Calculated properties

Crystal  Symmetry  Case  Method  Result
Zr4C2TeSe  P-6m2  -  GGA-PBEsol  bulk modulus K 157 GPa
Rb2SnH5F  I4mm, #107  +1.5% uniaxial strain along [100]  HSE  calculated direct gap E_g,dir 3.227 eV; median energy of optical excitations 8.934 eV; E_strain 0.176 meV atom⁻¹; σ (uniaxial, tension positive) 0.263 GPa
SrZn2O3  Immm, #71  -  HSEsol  electron effective mass 0.31 mₑ
YbBr2  Pnnm  -  GGA-PBEsol  Θ_D (elastic) 151.9 K
tetragonal SrZrO3  I4/mcm, #140  at 3 GPa  r²SCAN  electron effective mass 0.69 mₑ
Mg2Sc6O  Fm-3m, #225  at 4.5 GPa  r²SCAN  DOS within ~0.2 eV of E_F 0.887 states/eV per atom
In5N2As2Sb  R3m  +2% uniaxial strain along [0001], other dimensions held  GGA-PBEsol  E_strain 3.552 meV atom⁻¹; σ (uniaxial, tension positive) 2.489 GPa
Sc4Se  Cmce  -  r2SCAN+rVV10  DOS within ~0.2 eV of E_F 1.192 states/eV per atom
Co5Ni3Ag2  Amm2, #38  on the lattice of Co5Ni3Cu2  GGA-PBEsol  calculated energy gap 0.0 eV
CsRbLi2Te2  P4mm, #99  -  MACE-MPA-0 (machine-learned potential)  G_H 10.88 GPa; VRH Young's modulus 26.64 GPa; C11 37.80 GPa; C12 9.28 GPa; C13 9.04 GPa; C33 20.42 GPa
Cr3Fe3Ga2  Pmmm, #47  -  MACE-MPA-0 (machine-learned potential)  lowest ω_opt(Γ) (< 0 if imaginary) 84.71 cm^-1
ThSnSe3  P21/m  -  r²SCAN  speed of sound (shear waves, polycrystal) 1.943 km s⁻¹; Θ_D (elastic) 209.2 K